We ran Stillinger-Weber (force field) on CdHgZn6Te8 (Cm) (ε = +3% along [010], all other strain components zero) and found that its energy relative to the unstrained cell is 6.938 meV/atom and its uniaxial stress, positive in tension is 2.489 GPa. When HfVO4 (C2/m) is calculated with PBEsol, the calculated band gap is 0.2 eV. When Ta3Ir4Co (P4/mmm) is calculated with MACE-MPA-0 (machine-learned potential), the bulk modulus is 274 GPa. We ran PBEsol on Pb3CdSe4 (P4/mmm) ((100) plane strained biaxially by +2%) and found that its volume is 28 Å³/atom. When ordered Sn0.2Ge0.8Se (C2/m) (uniaxial strain ∥ [100]: +1%) is calculated with r2SCAN, the volume is 23 Å³/atom. When W2Ru5Ir (Amm2) is calculated with HSE06, the volume is 14 Å³/atom. When Na4Al4As3P (P1) is calculated with sX-LDA, the calculated smallest direct gap is 0.923 eV. We ran PBEsol on TiPtAg2 (P21/m) and found that its density of states within about 0.2 eV of the Fermi level is 0.576 states/eV per atom. When K2BaPtO4 (I-4m2) is calculated with SevenNet-0 (machine-learned potential), the formation energy is -1.5 eV/atom. When AlWTiHf2N5 (Imm2) (uniaxial strain ∥ [010]: -2%) is calculated with PET-OMat-S (machine-learned potential), the volume is 10 Å³/atom. When MgGe6 (Cmcm) (in the NaGe6 lattice) is calculated with HSE06, the calculated band gap is 0.0 eV. We ran PET-OMat-S (machine-learned potential) on Sn3Pb3S2Te4 (Pm) (uniaxial strain ∥ [100]: +0.5%) and found that its energy relative to the unstrained cell is 0.075 meV/atom and its uniaxial stress, positive in tension is 0.148 GPa. We ran mBEEF on Co2PtNi2Al5 (I4mm) and found that its net magnetic moment is 0.2 μB/atom. When Pd2CuIn (Fm-3m) is calculated with HSE06, the calculated band gap is 0.0 eV. When Zr8C4O (P-4m2) (+1.5% biaxial strain in the (001) plane, other dimensions held) is calculated with r2SCAN, the density of states within about 0.4 eV of the Fermi level is 0.495 states/eV per atom, the energy relative to the unstrained cell is 9.346 meV/atom and the mean in-plane stress, positive in tension is 6.140 GPa. We ran HSE06+D3 on monoclinic benzene (C6H6) (P21/c) (at 1.5 GPa) (remark: doubtful) and found that its hole mass (harmonic mean over directions) is 2.068 m_e.